Task: estimate the LDA on PBEsol geometries result for antisite disorder in Al4Ca in I4/mmm (long-range order parameter 0.00, where 1 is ordered and 0 random) (remark: the lattice partly rebuilt itself on relaxing; a cell changed shape, which a film might not allow).
Answer: Fermi-level DOS per atom 0.45 states/(eV atom) and E − E_perfect per atom 0.099 eV/atom

Task: estimate the HISS result for an N vacancy with added S near the interface of SiO2 on Si3N4 (in the amorphous SiO2, 1.1 Å away from interface 1) (remark: one site in one model; shallow levels aren't counted).
Answer: equilibrium charge state for E_F = E_VBM of a-Si3N4 1 e and equilibrium defect charge in the n-type limit, E_F = E_C of amorphous Si3N4 -1 e

Q: What does r2SCAN+rVV10//rev-vdW-DF2 give for the reaction 13/15 Al3Ta(s) + TaCl5(g) → 5/3 AlCl3(s) + 14/15 Ta2Al(s) (remark: this method missed its lab check, putting depositions too far uphill)?
A: The ZPE-uncorrected reaction energy (electronic energies only) is -2.96 eV, the Gibbs reaction energy at 200 °C, all gases at 1 bar each is -1.84 eV, the Gibbs reaction energy at 300 °C, all gases at 1 bar each is -1.63 eV and the Gibbs reaction energy at 400 °C, all gases at 1 bar each is -1.41 eV.

Q: What does DFT (PBEsol) give for the band of the Si-H stretch of SiH3 bonded to C (mixed with the Si-H stretch of SiH bonded to three C; the lower in wavenumber of 2 such; 2 modes per cell) at the reacting site after the step SiH4(g) → SiH3* + H* (at two bonded surface atoms (bare Si and bare C)) on 4H-SiC(11-20) covered with hydrogen except at the reacting site (1.1 nm² supercell) (remark: the product may have lower forms)?
A: The intensity-weighted average harmonic wavenumber is 2110 cm-1.

Q: What does HSE06 hybrid DFT give for Co at an interstitial site in monoclinic HfO2 in P21/c (charge +1, spin 1, about Ci symmetry, nucleus: Hf with 7 O at 2.03 to 2.27 Å, 4.7 Å from the atom with the most spin, mean of 2 alike) (remark: hardly checked against measurements for such a metal; the isotropic part lacks core polarization)?
A: The A_iso(¹⁷⁷Hf) is 1.23 MHz and the b(¹⁷⁷Hf) in A∥ = a + 2b is 0.16 MHz.

Task: estimate the r2SCAN meta-GGA result for a free-standing wire, 0.8 nm across and running along [0001], of Ru in P63/mmc (16 atoms in one repeat length) (remark: magnetic here, unlike the bulk, perhaps spuriously).
Answer: Fermi-level DOS per atom 0.606 states/(eV atom)

Q: What does ωB97M-V without VV10//ωB97X-D3(BJ) give for gaseous SiCl(OMe)2 (name: chlorodimethoxosilicon) (remark: not checked against measurements)?
A: The orientationally averaged static electronic polarizability is 11.3 Å^3.

Q: What does ωB97X-D3(BJ) give for gaseous MoO2(NMe2)⁻ (singlet, anion of: (dimethylamido)dioxomolybdenum)?
A: The Mo–O distance (center to ligand) is 1.722 Å, the Mo–N distance is 1.966 Å, the N–Mo–O angle is 120 ° and the O–Mo–O valence angle is 121 °.

Task: estimate the r2SCAN-D4/SMD//B3LYP-D4 result for the aqueous cleavage of the Si-N bond of Si(SiH3)(NH2)2-NHSiH3 (a cluster model of silicon-rich nitride) by F⁻ (3 additional explicit H₂O, etchant at 1 mol L⁻¹, associative reaction path) (remark: this method missed its lab check; the vibrations don't confirm a saddle; ωB97M-V's Si-N barriers are far below those from measured etch rates).
Answer: largest free energy barrier at 25 °C measured from the reactants or any preceding minimum 69.2 kJ/mol and log10 of the Eyring rate constant per bond (s⁻¹) at 25 °C and 1 M etchant 0.7

Q: What does DFT (PBEsol) give for an adsorbed cobalt cluster of 5 atoms on the clean Ta-terminated θ-TaN(0001) surface (lowest-energy 3D or upright configuration) (remark: the program warned about an electronic state; its magnetic state differs between methods)?
A: The closest Co···Co contact within the cluster is 2.20 Å, the shortest adsorbate–Ta(surface) distance is 2.38 Å, the Bader net charge on the supported cluster (positive = electron-deficient) is -1.82 e, the Hirshfeld-partitioned net spin moment on the supported cluster is 4.0 μB and the E_adh (vs. isolated cluster at its as-adsorbed geometry, positive if bound) is 14.11 eV.

Q: What does ωB97M-V/C-PCM//B3LYP-D4 give for the splitting of Si(OSiH3)3-SiH3 (a cluster standing in for silicon buried under its native oxide film) at its Si-Si bond by HF2⁻ dissolved in water (3 additional explicit H₂O, etchant at 1 mol L⁻¹, associative reaction path) (remark: this method missed its lab check)?
A: The G_rel of the reactant complex (RC) at 25 °C, with the infinitely separated reactants set to zero is 41.5 kJ/mol, the Gibbs free energy of the first transition state (Si-F bond formation) relative to the separated reactants at 25 °C is 47.5 kJ/mol, the relative free energy ΔG of the adduct IM1 at 25 °C (separated reactants taken as zero) is 33.7 kJ/mol, the free energy of the second transition state (Si–Si bond breaking) with respect to the isolated reactants at 25 °C is 82.1 kJ/mol, the ΔG(IM2) relative to isolated reactants (bond cleaved, new group on central atom, T = 25 °C) is 54.9 kJ/mol and the ΔG‡ of TS3 (step with 2 H transfers) with respect to the separated reactants at 25 °C is 60.7 kJ/mol.

Task: estimate the RPBE + transition-state theory with a kT/h prefactor result for a regular Ga-O bond near the interface of amorphous Al2O3 on amorphous InGaZnO4 (2.3 Å into the amorphous InGaZnO4 from interface 1, total charge 0, reaction: among the atoms of Ga-O + HF, a step that breaks Ga-O and O-H and forms O-H) (remark: one path at one site in one model; a more direct path may be much lower; not checked against measurements).
Answer: lg(k_f/s⁻¹), ZPE-corrected, at 125 °C 7.8, lg(k_f/s⁻¹), ZPE-corrected, at 400 °C 10.1, log10(k_reverse [s⁻¹]) at 125 °C, incl. ZPE 7.6 and log10(k_reverse [s⁻¹]) at 400 °C, incl. ZPE 10.0

Q: What does transition-state theory on rev-vdW-DF2//r2SCAN+rVV10 give for the reaction C6H6N* + H2O → aniline + OH* at a full inhibitor layer of aniline (bound by aniline + OH* → C6H6N* + H2O; 4.2 per nm²) on Cu2O(100) model of the Cu native oxide, with 5.6 bridging OH sites per nm² (1.43 nm² slab cell, gas phase at 10 Pa) (remark: r2SCAN+rVV10 missed its lab check on layers' densities and losses; a higher saddle may lie on the way; an unconfirmed saddle; the top comes before the co-reactant splits; with estimated vibrations)?
A: The log10 of net reaction events per site per second at 150 °C, disregarding competing reactions is -8.8, the log10 of net reaction events per site per second at 250 °C, disregarding competing reactions is -6.6, the log10 of net reaction events per site per second at 350 °C, disregarding competing reactions is -5.2 and the log10 of net reaction events per site per second at 450 °C, disregarding competing reactions is -4.2.

Task: estimate the r2SCAN meta-GGA result for an In atom (bonded to 5 O and 1 H; to 5 O without the defect; 2.10 Å from the defect) at interstitial H (charge -1; as H on metal; nearest metals Zn at 1.8 Å, Zn at 1.9 Å, In at 2.1 Å, Zn at 2.9 Å and Zn at 3.0 Å) in amorphous indium zinc oxide with an atomic In:Zn ratio of 1:3 (remark: not checked against measurements; a learned potential made the glass; usually not the lowest form at this charge; without the cell's charged background, about 0.2 eV higher per unit of positive charge; with the core hole its sign may differ).
Answer: initial-state In 1s binding energy relative to the average for indium in the defect-free film -0.05 eV and initial-state ΔBE(In 1s) vs. the same atom without the defect -0.01 eV

Task: estimate the scalar-relativistic LDA result for an isolated pair of neutral Ti and Se atoms (lowest electronic state found, relative to the separate atoms) (remark: not checked against measurements).
Answer: interaction energy at a separation of 0.25 Å 8047.4 eV, interaction energy at a separation of 0.3 Å 5237.2 eV, interaction energy at a separation of 0.35 Å 3612.4 eV, interaction energy at a separation of 0.4 Å 2549.4 eV, interaction energy at a separation of 0.45 Å 1776.8 eV and interaction energy at a separation of 0.5 Å 1271.0 eV

Task: estimate the r2SCAN+rVV10//rev-vdW-DF2 result for the surface reaction Al(C2H5)2* + RuF5* ⟶ Al(C2H5)2F* + RuF4* on the Al-terminated RuAl(100) slab (remark: this method puts whole depositions too far uphill).
Answer: Δ_rE for separately adsorbed species -2.80 eV

Q: What does rev-vdW-DF2 give for CoN in F-43m (remark: has imaginary modes)?
A: The nearest-neighbor Co-Co distance is 2.992 Å, the closest Co-N contact is 1.832 Å and the nearest-neighbor N-N distance is 2.992 Å.

Q: What does PBEsol + Boltzmann transport with a constant relaxation time give for Sc3P in Pnma (r²SCAN meta-GGA geometry, axes labelled b, a, c from longest to shortest) (remark: the same calculation in r2SCAN missed its lab check on Hall coefficients for a constant mean free path; the mean Hall coefficient's sign depends on the scattering that is assumed)?
A: The ordinary R_H at 295 K (H ∥ a, low-field limit, negative if electron-like) is 6.06 ×10⁻¹⁰ m³/C, the weak-field ordinary Hall coefficient at 295 K with the magnetic field along the b axis is -5.47 ×10⁻¹⁰ m³/C, the low-field ordinary Hall coefficient R_H at 295 K for B ∥ c is 23.4 ×10⁻¹⁰ m³/C and the ordinary R_H at 295 K (low-field limit, directional average, negative if electron-like) is 8.01 ×10⁻¹⁰ m³/C.

Task: estimate the r2SCAN with spin–orbit coupling result for ScPdGe in P-62m (r²SCAN geometry).
Answer: ⟨v_F⟩ 4.13 ×10⁵ m/s

Task: estimate the HSE06 on r2SCAN+rVV10 geometries result for antipolar orthorhombic (Pbca) Hf0.5Zr0.5O2 with Bi on 12.5% of the cation sites and compensating vacancies on 3.12% of the O sites (stress-free, one quasi-random Hf14Zr14Bi4O62 cell) (remark: not checked against measurements).
Answer: computed energy band gap (counting any defect levels) 3.70 eV

Q: What does ωB97X-D3(BJ) give for the first-order saddle point on the gas-phase ligand-exchange pathway from TiBr4 + Zn(C2H5)2 to Ti(C2H5)Br3 + Zn(C2H5)Br (on the S = 0 spin surface)?
A: The absolute value of the imaginary frequency is 59 cm-1, the r(Ti–Zn) for the extra bond linking the two reactants is 2.78 Å, the Ti-Zn MBO (additional reactant–reactant bond) is 0.14, the r(Br–Zn) for the extra bond linking the two reactants is 2.59 Å, the Br-Zn MBO (additional reactant–reactant bond) is 0.36 and the Σq_Hirshfeld (atoms of reactant 1) is -0.16 e.

Q: What does transition-state theory on rev-vdW-DF2//r2SCAN+rVV10 give for the reaction O-H* + MoOCl4 → O-MoCl4(OH)* on O-covered TiN(111) (1 ML O in the sites the next N layer would occupy), 1/3 of the O carrying H (0.93 nm² slab cell, gas phase at 10 Pa) (remark: this method missed its lab check on sticking probabilities; includes a rearrangement of the surface)?
A: The log10 of the forward rate constant from the adsorbed state (s⁻¹) at 250 °C is 8.1.

Q: What does transition-state theory on ωB97M-V//r2SCAN+rVV10 give for (cyclopentadienyl)tris(dimethylamido)hafnium adsorbed on β-Si3N4(0001) surface terminated with 6.0 OH nm⁻² and 6.0 NH nm⁻² (1.50 nm² surface unit cell) (remark: not checked against measurements; the slab has a lower form)?
A: The Arrhenius E_a for molecular desorption at 250 °C is 0.74 eV, the common logarithm of k_des in s⁻¹ for the molecularly adsorbed species leaving intact at 150 °C is 10.2, the common logarithm of k_des in s⁻¹ for the molecularly adsorbed species leaving intact at 250 °C is 11.9 and the common logarithm of k_des in s⁻¹ for the molecularly adsorbed species leaving intact at 350 °C is 13.0.

Q: What does DD-r2SCAN give for a vacancy on the Si sublattice in zincblende Si0.5Ge0.5 (ordered compound, not a random alloy, M_tot(q = -1) = 3 μB, M_tot(q = -2) = 2 μB) (remark: the spin is unsure; such values missed their lab check)?
A: The relaxation energy in charge state -1, from the equilibrium geometry of charge state -2 is 0.19 eV, the HR factor, q = -1, starting at the q = -2 geometry is 15, the effective harmonic phonon energy of the q = -1 potential energy curve in the -1/-2 configuration coordinate diagram is 13 meV, the relaxation energy in charge state -2, from the equilibrium geometry of charge state -1 is 0.14 eV, the HR factor, q = -2, starting at the q = -1 geometry is 12 and the effective harmonic phonon energy of the q = -2 potential energy curve in the -1/-2 configuration coordinate diagram is 12 meV.